Relaxed structures from a DFT study of these cases:
- Si on Zn's site with added H near the interface of amorphous Al2O3 on ZnO(11-20)
- Si on Zn's site near the interface of amorphous Al2O3 on ZnO(11-20)

They can include metastable forms and reference structures, such as a clean host or a free molecule. Learned potentials proposed many of the starting structures, and made any amorphous part.

A periodic cell (Al50O139SiZn63, charge +2), relaxed in r2SCAN:
253
Lattice="11.2082 0 0 0 10.4233 0 0 0 24.4161" pbc="T T T"
Zn 7.523 2.693 0.244
O 3.934 7.155 0.51
O 9.647 1.728 0.588
Zn 3.816 5.154 0.613
O 7.551 10.046 0.603
Zn 9.541 10.196 0.59
O 7.54 4.598 0.704
Zn 1.85 2.609 0.783
O 1.856 4.616 0.755
O 9.456 7.274 0.84
Zn 1.986 7.913 0.76
Zn 7.624 7.931 0.822
O 1.996 9.812 0.799
Zn 3.743 0.069 0.941
O 3.771 2.074 0.852
Zn 9.295 5.24 0.929
O 6.707 2.077 2.2
Zn 10.327 2.516 2.243
Zn 6.624 5.201 2.245
Zn 4.815 7.803 2.23
Zn 6.721 0.126 2.304
O 4.718 4.643 2.285
O 10.375 9.765 2.349
Zn 1.021 10.399 2.333
O 1.02 1.961 2.385
Zn 4.87 2.678 2.392
O 10.394 4.512 2.37
O 1.11 7.171 2.415
O 6.667 7.197 2.357
Zn 10.468 7.809 2.42
O 4.869 9.791 2.356
Zn 1.021 5.22 2.457
Zn 7.604 2.627 3.841
O 9.459 1.956 3.927
O 7.568 4.597 3.925
Zn 3.859 5.23 3.933
O 3.896 7.206 3.889
O 7.602 9.784 3.914
O 3.894 1.958 3.957
Zn 2.018 2.565 3.955
O 2.015 4.543 3.998
Zn 9.442 5.164 3.977
O 9.468 7.144 3.992
Zn 2.031 7.834 3.99
Zn 7.608 7.799 3.956
O 2.025 9.801 3.975
Zn 3.899 10.4 3.961
Zn 9.468 10.405 3.952
O 6.705 1.963 5.517
Zn 4.843 2.587 5.544
Zn 10.418 2.56 5.519
O 4.807 4.563 5.543
Zn 6.676 5.197 5.541
Zn 4.831 7.813 5.492
Zn 6.71 10.413 5.533
O 1.081 1.94 5.586
O 10.41 4.537 5.588
Zn 1.057 5.175 5.58
O 1.075 7.149 5.586
O 6.681 7.177 5.605
Zn 10.415 7.777 5.575
O 4.839 9.785 5.604
O 10.41 9.758 5.593
Zn 1.064 10.392 5.558
Zn 7.663 2.561 7.11
Zn 3.856 5.146 7.133
O 3.871 7.142 7.109
Zn 3.892 0.001 7.169
O 9.519 1.919 7.176
O 3.919 1.971 7.207
Zn 2.03 2.557 7.168
O 2.001 4.527 7.208
O 7.626 4.538 7.155
Zn 9.494 5.153 7.201
O 9.476 7.133 7.199
Zn 2.008 7.767 7.179
Zn 7.634 7.795 7.191
O 2.062 9.742 7.166
O 7.614 9.769 7.187
Zn 9.499 10.371 7.217
Zn 4.923 2.638 8.734
Zn 4.885 7.477 8.667
Zn 1.113 10.298 8.734
O 1.126 1.873 8.804
O 6.74 1.941 8.775
Zn 10.467 2.518 8.773
O 10.423 4.494 8.839
O 4.83 4.694 8.794
Zn 1.055 5.127 8.789
Zn 6.742 5.158 8.766
O 1.049 7.176 8.788
Zn 10.393 7.753 8.793
Zn 6.729 10.393 8.806
O 6.738 7.157 8.879
O 10.483 9.733 8.858
O 4.766 9.854 8.918
Zn 2.287 1.869 10.332
O 3.795 7.852 10.258
Si 3.982 9.486 10.331
O 7.717 9.68 10.332
O 9.525 1.841 10.384
Zn 7.692 2.59 10.353
O 7.64 4.557 10.381
O 9.509 7.095 10.423
O 2.462 10.152 10.377
O 4.032 2.528 10.48
Zn 3.877 4.576 10.523
O 2.033 5.123 10.504
Zn 9.527 5.103 10.485
Zn 2.032 7.126 10.453
Zn 7.622 7.725 10.535
Zn 9.57 10.281 10.513
O 4.963 9.755 11.596
Zn 10.564 2.387 11.909
Zn 6.828 10.318 11.95
O 1.232 1.772 12
O 6.82 1.865 12.032
Zn 10.452 7.647 12.034
O 10.51 4.34 12.073
Zn 6.806 5.193 12.079
Zn 4.945 2.49 12.229
O 4.961 4.585 12.181
O 10.53 9.632 12.18
Zn 1.203 10.206 12.195
Zn 1.081 5.159 12.286
O 1.193 7.264 12.272
O 6.735 7.194 12.383
Zn 5.134 8.259 12.969
O 8.005 4.144 13.161
O 2.522 4.243 13.239
O 9.258 6.508 13.173
O 8.009 9.384 13.232
O 2.706 9.463 13.219
O 9.356 1.545 13.414
Al 2.098 2.543 13.387
Al 7.792 2.45 13.432
O 3.63 1.688 13.452
O 3.802 6.892 13.455
Al 9.658 4.819 13.647
Al 7.983 7.635 13.629
Al 2.297 7.8 13.579
Al 4.021 5.104 13.652
Al 9.602 10.012 13.904
Al 3.709 0.116 14.218
O 0.681 2.886 14.345
O 0.246 5.534 14.339
O 5.367 9.903 14.343
O 11.18 0.279 14.588
O 6.748 1.923 14.753
Al 10.471 1.985 14.831
O 9.902 8.345 14.763
O 4.899 4.169 14.862
O 9.565 3.679 15.061
Al 11.139 7.075 15.114
O 1.359 8.149 15.083
Al 6.779 0.171 15.281
O 7.528 7.382 15.342
Al 1.293 4.321 15.401
O 8.569 10.396 15.515
O 2.781 5.527 15.631
O 2.612 0.288 15.667
Al 1.015 9.856 15.73
Al 6.174 3.192 15.911
O 2.438 3.023 16.084
O 6.865 4.858 16.229
Al 3.799 4.117 16.299
O 4.964 7.693 16.29
Al 8.989 7.838 16.288
Al 6.326 6.536 16.418
O 10.192 1.815 16.585
O 10.309 6.699 16.611
Al 9.935 3.56 16.804
O 4.707 2.617 16.897
O 0.289 4.41 16.875
O 6.295 0.031 16.968
Al 3.18 1.558 16.974
Al 3.447 6.717 16.966
Al 9.463 0.213 17.093
O 11.129 9.748 17.19
O 7.305 2.729 17.289
O 4.53 5.344 17.481
Al 5.021 9.113 17.639
O 1.739 6.785 17.704
O 8.744 8.821 17.697
O 3.92 0.056 17.88
Al 7.408 4.565 17.904
Al 0.165 5.915 17.993
O 7.202 6.604 17.985
Al 6.99 1.242 18.172
O 9.167 4.438 18.151
O 3.883 7.87 18.391
O 2.127 1.563 18.486
O 8.651 0.757 18.593
O 2.784 4.127 18.912
Al 7.6 8.101 18.875
Al 11.099 9.024 18.859
Al 1.31 3.045 19.141
Al 4.498 4.509 19.078
O 10.68 7.3 19.114
Al 2.362 7.624 19.14
O 6.156 9.128 19.117
Al 2.824 0.112 19.249
O 6.252 4.153 19.211
O 10.846 2.383 19.346
O 1.631 9.214 19.294
O 0.377 4.743 19.398
Al 9.957 3.949 19.749
O 6.27 1.472 19.872
Al 9.668 1.261 20.087
O 10.374 9.95 20.172
O 8.633 2.774 20.307
Al 5.733 10.262 20.448
Al 6.96 3.123 20.512
O 2.18 6.625 20.488
O 8.154 7.733 20.492
Al 2.332 4.792 20.709
Al 9.795 6.958 20.652
O 3.929 10.284 20.672
O 4.195 4.731 20.814
O 1.74 3.039 20.905
O 9.473 5.23 20.906
O 6.875 4.374 21.795
O 11.036 7.653 21.756
O 6.648 9.652 21.832
Al 10.871 9.908 21.95
O 1.381 0.142 22.01
O 10.134 1.162 21.963
Al 5.294 5.076 22.131
O 5.461 6.837 22.141
Al 1.602 7.097 22.146
Al 7.103 7.781 22.117
Al 1.634 1.946 22.223
O 1.831 5.276 22.385
Al 3.138 10.101 22.357
Al 8.647 4.932 22.503
O 2.934 8.264 22.536
O 3.293 1.562 22.73
O 8.484 6.787 22.773
O 8.779 3.29 23.105
Al 10.107 2.248 23.371
Al 4.58 7.913 23.405
O 10.151 9.218 23.442
O 0.663 2.729 23.517
O 4.628 4.16 23.517
O 6.122 1.565 23.629
O 10.294 5.314 23.596
Al 10.212 7.361 23.556
O 4.517 9.799 23.585
Al 6.36 10.156 23.608
Al 4.55 2.383 23.678
Al 0.835 5.096 23.786
O 6.393 8.241 23.804
O 0.86 6.994 23.913

A periodic cell (Al50O139SiZn63, charge +2), relaxed in r2SCAN:
253
Lattice="11.2082 0 0 0 10.4233 0 0 0 24.4161" pbc="T T T"
Zn 7.525 2.7 0.246
O 3.938 7.162 0.519
O 9.655 1.736 0.589
Zn 3.82 5.16 0.621
O 7.553 10.051 0.611
Zn 9.545 10.203 0.596
O 7.545 4.596 0.725
Zn 1.848 2.616 0.787
O 1.857 4.622 0.761
O 9.459 7.281 0.846
Zn 1.986 7.913 0.773
Zn 7.625 7.934 0.825
O 1.997 9.811 0.827
Zn 3.742 0.074 0.938
O 3.77 2.082 0.855
Zn 9.299 5.246 0.933
O 6.701 2.079 2.215
Zn 6.718 0.128 2.311
Zn 10.324 2.523 2.25
O 4.713 4.651 2.303
Zn 6.623 5.204 2.259
Zn 4.812 7.805 2.251
O 1.019 1.968 2.392
Zn 4.865 2.684 2.399
O 10.396 4.519 2.38
O 1.114 7.178 2.439
O 6.668 7.202 2.365
Zn 10.47 7.814 2.429
O 4.865 9.794 2.359
O 10.372 9.772 2.361
Zn 1.02 10.404 2.354
Zn 1.024 5.224 2.466
O 9.455 1.963 3.937
Zn 7.597 2.627 3.855
O 7.57 4.597 3.937
O 3.899 7.213 3.922
O 7.596 9.791 3.927
O 3.888 1.967 3.969
Zn 2.009 2.572 3.967
O 2.011 4.552 4.017
Zn 3.857 5.235 3.957
Zn 9.444 5.169 3.988
O 9.474 7.151 4.007
Zn 2.033 7.842 4.016
Zn 7.611 7.806 3.961
O 2.019 9.811 4.005
Zn 3.896 10.405 3.959
Zn 9.462 10.41 3.964
O 6.693 1.967 5.537
Zn 10.403 2.569 5.535
Zn 6.68 5.199 5.549
Zn 4.835 7.796 5.539
O 1.069 1.953 5.601
Zn 4.835 2.608 5.553
O 10.411 4.546 5.604
O 4.802 4.585 5.583
Zn 1.061 5.185 5.606
O 1.085 7.163 5.63
O 6.692 7.177 5.609
Zn 10.418 7.784 5.592
O 4.837 9.776 5.602
O 10.396 9.764 5.609
Zn 1.047 10.401 5.583
Zn 6.707 10.414 5.551
Zn 3.835 0.003 7.109
Zn 7.646 2.567 7.135
O 9.503 1.919 7.194
O 3.884 1.96 7.192
Zn 2.015 2.607 7.168
O 7.623 4.543 7.169
O 2.021 4.574 7.236
Zn 3.887 5.186 7.197
Zn 9.497 5.159 7.223
O 9.504 7.143 7.234
O 3.909 7.179 7.203
Zn 2.026 7.768 7.219
Zn 7.642 7.773 7.202
O 2.014 9.746 7.208
O 7.615 9.754 7.203
Zn 9.504 10.366 7.248
Zn 4.887 2.552 8.74
O 1.136 1.923 8.825
O 6.713 1.901 8.791
Zn 10.452 2.537 8.781
O 4.819 4.5 8.835
O 10.454 4.512 8.843
Zn 6.69 5.173 8.757
Zn 4.843 7.743 8.797
Zn 10.453 7.755 8.818
Zn 1.108 10.387 8.794
Zn 6.765 10.363 8.832
Zn 1.1 5.161 8.861
O 1.133 7.162 8.903
O 6.697 7.164 8.865
O 10.487 9.736 8.895
O 4.695 9.855 8.909
O 7.644 4.503 10.321
Si 3.974 10.344 10.332
O 3.977 1.593 10.396
O 9.536 1.83 10.397
Zn 2.098 2.544 10.379
Zn 7.691 2.53 10.364
O 3.959 7.095 10.422
O 9.538 7.082 10.422
O 7.659 9.691 10.411
O 2.395 9.811 10.36
O 2.057 4.501 10.47
Zn 3.926 5.122 10.464
Zn 9.519 5.09 10.481
Zn 2.121 7.732 10.455
Zn 7.675 7.725 10.475
Zn 9.534 10.261 10.56
O 4.887 9.711 11.515
Zn 10.557 2.393 11.94
O 1.249 1.786 12.005
O 6.781 1.821 12.044
Zn 6.795 5.083 12.007
O 4.904 4.444 12.088
O 10.533 4.359 12.061
Zn 10.452 7.614 12.073
Zn 4.864 7.777 12.053
Zn 6.711 10.223 12.139
Zn 4.916 2.426 12.213
Zn 1.136 5.147 12.194
O 6.703 7.078 12.24
O 1.241 7.208 12.202
O 10.557 9.6 12.184
Zn 1.202 10.244 12.235
O 8.031 4.123 13.102
O 9.218 6.511 13.183
O 8.063 9.274 13.18
O 2.712 9.422 13.199
O 2.48 4.214 13.291
O 9.342 1.526 13.395
O 3.611 1.647 13.406
Al 7.789 2.443 13.418
O 3.782 6.788 13.377
Al 2.08 2.504 13.472
Al 9.673 4.831 13.642
Al 4.015 5.028 13.608
Al 7.852 7.563 13.566
Al 2.319 7.754 13.569
Al 9.607 9.948 13.906
Al 3.77 0.061 14.175
O 0.619 2.883 14.34
O 0.237 5.549 14.333
O 5.464 10.09 14.316
O 11.185 0.275 14.572
O 6.804 1.997 14.791
Al 10.427 1.965 14.829
O 4.911 4.176 14.844
O 9.972 8.348 14.814
O 9.54 3.691 15.059
O 1.402 8.127 15.081
Al 11.173 7.07 15.158
Al 6.783 0.256 15.329
O 7.52 7.357 15.312
Al 1.287 4.329 15.363
O 8.568 10.397 15.484
O 2.634 0.273 15.623
O 2.766 5.537 15.652
Al 1.029 9.846 15.708
Al 6.187 3.223 15.935
O 2.465 3.001 15.968
O 6.867 4.875 16.237
Al 3.793 4.133 16.282
O 4.963 7.725 16.298
Al 8.984 7.809 16.26
Al 6.312 6.551 16.414
O 10.166 1.811 16.582
O 10.305 6.67 16.627
Al 9.942 3.565 16.795
Al 3.195 1.55 16.925
O 4.702 2.646 16.899
O 0.316 4.39 16.873
O 6.319 0.069 17.01
Al 3.445 6.734 16.969
Al 9.46 0.19 17.082
O 11.149 9.754 17.184
O 7.31 2.757 17.323
O 4.543 5.364 17.464
Al 5.029 9.12 17.644
O 1.737 6.804 17.71
O 8.745 8.821 17.66
O 3.923 0.059 17.855
Al 7.424 4.596 17.911
Al 0.171 5.913 17.995
O 7.213 6.622 17.975
O 9.187 4.453 18.15
Al 7.016 1.267 18.2
O 2.135 1.578 18.44
O 3.89 7.876 18.404
O 8.669 0.749 18.598
O 2.793 4.139 18.883
Al 7.614 8.117 18.866
Al 11.117 9.036 18.855
Al 1.322 3.05 19.118
Al 4.506 4.523 19.064
O 10.689 7.313 19.117
Al 2.367 7.64 19.147
O 6.162 9.133 19.125
Al 2.833 0.133 19.226
O 6.263 4.185 19.219
O 10.858 2.392 19.344
O 1.644 9.233 19.297
O 0.394 4.751 19.404
Al 9.968 3.956 19.748
O 6.282 1.488 19.889
Al 9.681 1.267 20.084
O 10.389 9.956 20.174
O 8.643 2.784 20.302
Al 6.969 3.143 20.513
O 2.18 6.636 20.491
O 8.162 7.745 20.488
Al 5.74 10.272 20.45
Al 9.803 6.97 20.649
Al 2.325 4.802 20.694
O 3.932 10.303 20.661
O 4.191 4.74 20.803
O 1.761 3.036 20.884
O 9.482 5.24 20.905
O 6.878 4.386 21.801
O 11.039 7.659 21.764
O 6.649 9.66 21.837
O 1.386 0.154 22.018
O 10.138 1.169 21.963
Al 10.878 9.916 21.953
Al 5.29 5.084 22.124
O 5.461 6.845 22.144
Al 1.605 7.101 22.149
Al 7.105 7.789 22.115
Al 1.643 1.959 22.217
Al 3.143 10.11 22.347
O 1.826 5.276 22.378
Al 8.653 4.942 22.501
O 2.937 8.272 22.537
O 3.3 1.572 22.73
O 8.485 6.796 22.774
O 8.782 3.3 23.107
Al 10.111 2.257 23.37
Al 4.58 7.92 23.41
O 10.159 9.226 23.448
O 0.668 2.748 23.51
O 4.628 4.17 23.517
O 6.125 1.572 23.641
O 10.295 5.323 23.6
Al 10.217 7.368 23.56
O 4.518 9.808 23.586
Al 6.363 10.162 23.613
Al 4.552 2.393 23.682
Al 0.837 5.093 23.784
O 6.394 8.248 23.808
O 0.867 6.995 23.919

A periodic cell (Al50O139SiZn63, charge +2), relaxed in r2SCAN:
253
Lattice="11.2082 0 0 0 10.4233 0 0 0 24.4161" pbc="T T T"
Zn 7.523 2.7 0.244
O 3.936 7.16 0.518
O 9.65 1.732 0.592
Zn 3.816 5.16 0.616
O 7.552 10.05 0.615
Zn 9.542 10.202 0.596
O 7.541 4.601 0.714
Zn 1.85 2.615 0.784
O 1.858 4.621 0.759
O 9.459 7.279 0.85
Zn 1.988 7.92 0.761
Zn 7.628 7.934 0.826
O 1.997 9.817 0.816
Zn 3.743 0.077 0.94
O 3.77 2.082 0.857
Zn 9.295 5.246 0.933
O 6.702 2.084 2.206
Zn 10.323 2.526 2.244
Zn 6.621 5.21 2.248
Zn 4.815 7.812 2.234
Zn 6.718 0.134 2.31
O 4.716 4.654 2.292
Zn 1.016 10.41 2.34
O 1.016 1.971 2.386
Zn 4.867 2.689 2.393
O 10.395 4.521 2.375
O 1.111 7.183 2.425
O 6.666 7.206 2.365
Zn 10.47 7.82 2.425
O 4.866 9.799 2.36
O 10.371 9.775 2.361
Zn 1.02 5.232 2.454
Zn 7.596 2.637 3.845
O 9.45 1.97 3.928
O 7.565 4.607 3.928
Zn 3.856 5.243 3.937
O 3.896 7.22 3.9
O 7.593 9.796 3.927
O 3.885 1.975 3.958
Zn 2.009 2.583 3.952
O 2.013 4.561 3.999
Zn 9.438 5.176 3.975
O 9.468 7.157 4
Zn 7.608 7.812 3.957
Zn 2.033 7.854 3.992
O 2.017 9.819 3.992
Zn 3.892 10.418 3.955
Zn 9.457 10.42 3.957
Zn 6.705 0 5.549
O 6.69 1.973 5.519
Zn 4.835 2.614 5.538
Zn 10.398 2.58 5.522
Zn 6.676 5.207 5.541
Zn 4.836 7.823 5.495
O 1.063 1.966 5.581
O 4.803 4.589 5.554
O 10.41 4.556 5.585
Zn 1.055 5.199 5.577
O 1.082 7.176 5.603
O 6.686 7.188 5.613
Zn 10.421 7.799 5.57
O 4.83 9.794 5.6
O 10.391 9.776 5.602
Zn 1.04 10.419 5.561
Zn 3.846 0.031 7.125
Zn 2.014 2.603 7.148
Zn 7.634 2.564 7.122
O 7.632 4.541 7.146
O 3.876 7.179 7.143
O 9.491 1.927 7.172
O 3.895 1.988 7.189
O 2.008 4.571 7.199
Zn 3.863 5.18 7.152
Zn 9.495 5.169 7.199
O 9.517 7.153 7.216
Zn 2.019 7.825 7.17
Zn 7.67 7.801 7.179
O 2.015 9.791 7.188
O 7.605 9.773 7.209
Zn 9.497 10.379 7.241
Zn 4.954 7.592 8.625
Zn 4.879 2.645 8.729
Zn 1.119 0.001 8.786
O 6.689 1.92 8.773
O 1.104 1.962 8.799
Zn 10.42 2.55 8.762
O 10.438 4.524 8.821
O 4.841 4.7 8.798
Zn 6.75 5.149 8.763
Zn 1.075 5.178 8.796
O 1.141 7.185 8.836
Zn 10.453 7.783 8.795
Zn 6.721 10.382 8.839
O 6.774 7.148 8.866
O 4.706 9.742 8.851
O 10.494 9.755 8.879
Zn 2.023 2.659 10.334
O 7.678 4.487 10.337
Si 3.974 9.547 10.325
O 2.343 9.805 10.327
O 9.525 1.834 10.38
Zn 7.665 2.507 10.368
O 9.6 7.081 10.419
O 7.669 9.684 10.386
O 3.963 2.561 10.456
O 1.987 4.726 10.463
Zn 9.554 5.084 10.488
Zn 1.986 7.582 10.467
Zn 7.74 7.729 10.471
O 4.019 7.857 10.491
Zn 9.544 10.273 10.548
Zn 3.954 4.597 10.562
O 4.873 10.221 11.457
Zn 10.531 2.385 11.932
O 1.231 1.822 11.954
Zn 4.829 1.794 11.984
O 6.817 1.787 12.044
Zn 6.865 5.053 12.037
O 10.541 4.347 12.076
O 4.931 5.093 12.147
Zn 4.939 7.185 12.121
Zn 10.455 7.655 12.084
Zn 6.747 10.148 12.125
Zn 1.243 10.28 12.146
O 6.846 7.128 12.223
O 1.244 7.243 12.233
O 10.584 9.634 12.173
Zn 1.127 5.17 12.251
O 8.06 4.101 13.14
O 2.551 4.21 13.194
O 9.275 6.502 13.199
O 8.111 9.298 13.188
O 2.705 9.486 13.184
O 9.366 1.534 13.419
Al 7.781 2.417 13.417
Al 2.103 2.526 13.382
O 3.597 1.641 13.469
O 3.726 6.879 13.569
Al 7.939 7.588 13.593
Al 2.297 7.85 13.59
Al 9.7 4.817 13.656
Al 3.964 5.101 13.749
Al 9.639 9.985 13.917
Al 3.762 0.063 14.225
O 0.289 5.537 14.349
O 5.461 10.087 14.338
O 0.696 2.881 14.353
O 11.2 0.291 14.599
O 6.838 1.979 14.814
Al 10.475 1.987 14.84
O 9.987 8.351 14.792
O 4.922 4.152 14.867
O 9.597 3.696 15.074
O 1.393 8.153 15.104
Al 11.187 7.064 15.154
Al 6.789 0.243 15.344
O 7.56 7.371 15.324
Al 1.301 4.294 15.426
O 8.577 10.368 15.509
O 2.81 5.484 15.622
O 2.648 0.248 15.684
Al 1.032 9.861 15.739
Al 6.206 3.216 15.933
O 2.456 2.997 16.096
O 6.884 4.877 16.244
Al 3.82 4.088 16.32
O 4.996 7.703 16.316
Al 9.02 7.85 16.266
Al 6.361 6.559 16.415
O 10.175 1.813 16.589
O 10.322 6.686 16.628
Al 9.933 3.559 16.821
O 4.736 2.606 16.913
O 0.305 4.389 16.902
O 6.331 0.056 17.027
Al 3.209 1.532 16.974
Al 3.476 6.712 16.97
Al 9.465 0.202 17.098
O 11.143 9.756 17.2
O 7.331 2.763 17.333
O 4.536 5.332 17.49
O 1.757 6.768 17.696
O 8.76 8.816 17.691
Al 5.043 9.108 17.662
O 3.948 0.051 17.902
Al 7.423 4.6 17.928
Al 0.175 5.907 18.006
O 7.217 6.61 17.998
Al 7.014 1.272 18.206
O 9.189 4.463 18.17
O 3.893 7.863 18.402
O 2.142 1.551 18.487
O 8.669 0.754 18.609
O 2.795 4.118 18.915
Al 7.621 8.107 18.881
Al 11.114 9.031 18.865
Al 1.326 3.033 19.136
Al 4.506 4.511 19.092
O 10.702 7.304 19.123
Al 2.368 7.618 19.136
O 6.168 9.115 19.144
O 6.263 4.174 19.235
Al 2.84 0.107 19.257
O 10.856 2.39 19.344
O 1.645 9.21 19.298
O 0.401 4.749 19.424
Al 9.974 3.956 19.763
O 6.286 1.482 19.9
Al 9.683 1.265 20.092
O 10.39 9.954 20.181
O 8.649 2.782 20.318
Al 6.975 3.135 20.527
O 2.184 6.63 20.492
O 8.173 7.739 20.501
Al 5.745 10.265 20.459
Al 2.317 4.793 20.702
Al 9.812 6.964 20.654
O 3.94 10.286 20.686
O 4.189 4.735 20.825
O 1.746 3.03 20.905
O 9.485 5.238 20.919
O 6.881 4.383 21.812
O 11.042 7.662 21.767
O 6.659 9.656 21.846
O 1.388 0.141 22.022
O 10.144 1.165 21.97
Al 10.879 9.907 21.957
Al 5.295 5.082 22.135
O 5.466 6.843 22.148
Al 1.608 7.098 22.148
Al 7.111 7.787 22.123
Al 1.638 1.946 22.228
O 1.823 5.276 22.383
Al 3.144 10.103 22.362
Al 8.651 4.94 22.511
O 2.938 8.265 22.547
O 3.296 1.564 22.739
O 8.484 6.793 22.788
O 8.784 3.296 23.113
Al 10.111 2.252 23.375
Al 4.584 7.916 23.412
O 0.666 2.737 23.52
O 4.632 4.166 23.524
O 10.156 9.222 23.452
O 6.123 1.569 23.64
O 10.295 5.32 23.605
Al 10.216 7.365 23.564
O 4.521 9.803 23.594
Al 6.364 10.16 23.617
Al 4.551 2.39 23.683
Al 0.836 5.097 23.787
O 6.394 8.245 23.814
O 0.864 6.995 23.92
